compound & symmetry & theory & result & lab value \\
\hline
TiAl3-type Pd$_{3}$In & - & DFT-r2SCAN & theoretical density 11.27 g/cm3; E$_{hull}$ (compound itself excluded from the hull) 6 meV/atom; E$_{coh}$ 4.17 eV atom⁻¹; D(E$_{F}$) 0.34 per eV per atom & - \\
NaAsS$_{2}$ & C2/c & DFT-PBEsol & theoretical density 3.09 g/cm3 & NaAsS2 (monoclinic, P21/c): density 2.86 g/cm³ (directly measured density) \\
LuAlB$_{4}$ & Cmmm & DFT-r2SCAN & theoretical density 6.95 g/cm3; E$_{hull}$ (compound itself excluded from the hull) -39 meV/atom; E$_{coh}$ 5.98 eV atom⁻¹; D(E$_{F}$) 0.11 per eV per atom & - \\
Cs$_{2}$Ag$_{2}$ZrTe$_{4}$ & P4$_{2}$/mcm & DFT-r2SCAN & theoretical density 5.31 g/cm3; E$_{hull}$ (compound itself excluded from the hull) -49 meV/atom; E$_{coh}$ 3.39 eV atom⁻¹ & - \\
YIrSn & P$\bar{6}$2m & r2SCAN+rVV10 & theoretical density 10.62 g/cm3; E$_{hull}$ (compound itself excluded from the hull) -78 meV/atom; E$_{coh}$ 6.06 eV atom⁻¹; D(E$_{F}$) 0.64 per eV per atom & - \\
Y$_{2}$O$_{3}$ & R$\bar{3}$c & DFT-PBEsol & theoretical density 5.25 g/cm3 & Y2O3 (cubic, Ia-3): density 5.03 g/cm³ (theoretical density) \\
Cs2SrPbF6 & I4/m & r2SCAN+rVV10 & theoretical density 5.24 g/cm3; E$_{coh}$ 4.42 eV atom⁻¹ & - \\
Li$_{2}$WO$_{4}$-IV & - & DFT-r2SCAN & theoretical density 6.04 g/cm3; E$_{hull}$ (compound itself excluded from the hull) 7 meV/atom; E$_{coh}$ 5.63 eV atom⁻¹ & - \\
LiCuO2 & C2/m & r2SCAN+rVV10 & theoretical density 4.66 g/cm3; E$_{hull}$ (compound itself excluded from the hull) 30 meV/atom; E$_{coh}$ 4.15 eV atom⁻¹ & - \\
ZrRh$_{6}$SiB$_{3}$ & P$\bar{6}$m2 & DFT-r2SCAN & theoretical density 9.46 g/cm3; E$_{hull}$ (compound itself excluded from the hull) 188 meV/atom; E$_{coh}$ 6.12 eV atom⁻¹; D(E$_{F}$) 0.59 per eV per atom & - \\
BaPbBr2F2 & P4mm & r2SCAN+rVV10 & theoretical density 6.43 g/cm3; E$_{hull}$ (compound itself excluded from the hull) 15 meV/atom; E$_{coh}$ 4.34 eV atom⁻¹ & - \\
PbAl2O4 & Ama2 & DFT-r2SCAN & theoretical density 5.47 g/cm3; E$_{hull}$ (compound itself excluded from the hull) 18 meV/atom; E$_{coh}$ 5.75 eV atom⁻¹ & PbAl2O4 (P21): density 5640 kg/m³ \\